Simulation summary

formula & space group & method & remark & enthalpy of formation [eV per atom] \\
\hline
rhombohedral CaPbSe2 & R-3m, rhombohedral & r²SCAN & doubtful: it includes the strain energy of another functional's geometry & -1.47 \\
tetragonal SrSbNO2 & I4/mcm, tetragonal & MACE-MPA-0 (machine-learned potential) & - & -1.44 \\
tetragonal Ge2HfZrO6 & P4mm, tetragonal & GGA-PBEsol & - & -2.38 \\
trigonal AuYTe2 & P3m1, trigonal & PET-OMat-S (machine-learned potential) & doubtful: it relaxed to a cell whose proportions differ from the given one's by over 8% & -0.81 \\
tetragonal HgSn2ZnO4 & P4/nmm, tetragonal & DFT-LDA & doubtful: it includes the strain energy of another functional's geometry & -1.25 \\
hexagonal Bi2GaInO6 & P-6m2, hexagonal & GGA-PBEsol & - & -1.47 \\
monoclinic InGa2AlO6 & Cm, monoclinic & GGA-PBEsol & - & -2.04 \\
ZrMo3N4 & P2/m & WC & - & -1.05 \\